First-principles data

crystal	system	functional	remark	log10(k/s⁻¹) from the adsorbed state at 100 °C	log10(k/s⁻¹) from the adsorbed state at 200 °C	log10(k/s⁻¹) from the adsorbed state at 300 °C	log10(k/s⁻¹) from the adsorbed state at 400 °C
hydroxylated α-cristobalite SiO<sub>2</sub>(101) with 4.9 single silanols per nm²	reaction In-O-H* + Hf(NMe2)4 → In-O-Hf(NMe2)3* + HNMe2 (next cycle's ligand exchange; following O-H* + InMe3 → O-InMe2* + CH4 and then O-InMe2* + H2O → O-InMe(OH)* + CH4 and then O-InMe(OH)* + H2O → O-In(OH)2* + CH4; the grafted In is bonded to one O and one OH of the surface), cell cross-section 1.63 nm² parallel to the surface	transition-state theory on r2SCAN+rVV10	this method missed its lab check on barriers; a barrierless path may exist; a lower path may exist; the products lie above the transition state	7.1	8.2	8.9	9.4